Task: estimate the SCAN result for orthorhombic Li<sub>2</sub>Na<sub>2</sub>K<sub>3</sub>RbTe<sub>4</sub> (No. 42) (remark: doubtful: it includes the strain energy of another functional's geometry).
Answer: energy of mixing ΔE<sub>mix</sub> (reference states: K<sub>2</sub>NaLiTe<sub>2</sub> and Rb<sub>2</sub>NaLiTe<sub>2</sub>, both in space group P-4m2) 2.205 meV per atom

Task: estimate the HSE result for tetragonal intermetallic Ag<sub>3</sub>CuAl<sub>2</sub> (110) (No. 99) (d<sub>slab</sub> = 6.4 Å) (remark: doubtful: it includes the strain energy of another functional's geometry).
Answer: surface formation energy 0.99 J m⁻²

Q: What does MS-PBEl give for HfZrPd12In2 (I4/mmm) (remark: doubtful: it includes the strain energy of another functional's geometry)?
A: The energy of mixing ΔE<sub>mix</sub> (reference states: HfPd<sub>6</sub>In and ZrPd<sub>6</sub>In, both in space group P4/mmm) is -0.133 meV per atom.

Q: What does r²SCAN give for Fe2IrRh6 (C2/m)?
A: The average DOS within approximately ±0.2 eV of the Fermi level is 1.164 states/eV per atom, the spin polarisation of the electronic states near the Fermi level is 18.95 % and the largest on-site spin moment is 3.286 μ_B.

Task: estimate the r2SCAN+D3(BJ) result for trigonal AlGaTeSe (No. 156).
Answer: lattice parameter a 3.916 Å and c 33.38 Å

Q: What does rVV10 give for a sheet of ZrPtSe4 (C2/m) (1 layer)?
A: The cleaving energy is 0.39 J m⁻².

Task: estimate the HSE result for neutral antisite Si on the Sn sublattice (SiSn) (site 2 of 3) in trigonal Sn<sub>3</sub>Ge<sub>2</sub>Si<sub>3</sub> (No. 156) (calculated in a cell of 32 atoms).
Answer: calculated gap between the highest occupied and lowest unoccupied levels 0.109 eV

Q: What does r²SCAN give for a Cd substitutional on Pd (CdPd) (site 1 of 2) in D022 Pd<sub>3</sub>Nb (1/27 substitution)?
A: The lattice parameter a is 3.920 Å, the c is 8.012 Å, the mean dopant-site bond length (CN = 12) is 2.832 Å and the volume change per atom is 0.809 %.

Task: estimate the PET-OMAD-S (machine-learned potential) result for monoclinic AgTeSe<sub>4</sub> (No. 13) (remark: doubtful: it relaxed to a cell whose proportions differ from the given one's by over 8%).
Answer: formation energy 0.08 eV/atom

Q: What does HISS give for triclinic magnesium titanium bismuth oxide (Mg<sub>6</sub>Ti<sub>11</sub>BiO<sub>30</sub>) (No. 1)?
A: The calculated maximum gap around the Fermi energy is 1.956 eV, the calculated gap between the highest occupied and lowest unoccupied levels is 1.486 eV and the largest on-site spin moment is 0.172 μ_B.

Task: estimate the r2SCAN+D3(BJ)-ATM result for a neutral I vacancy (VI) (site 1 of 2) in a sheet of TaOI<sub>2</sub> (vs. pure elements, 32 atoms/cell).
Answer: formation energy E<sub>f</sub> 2.99 eV

Task: estimate the B1WC result for a neutral In vacancy (VIn) (site 5 of 6) in monoclinic In<sub>3</sub>PAs<sub>2</sub> (No. 8) (calculated in a cell of 36 atoms).
Answer: largest on-site spin moment 0.147 μ_B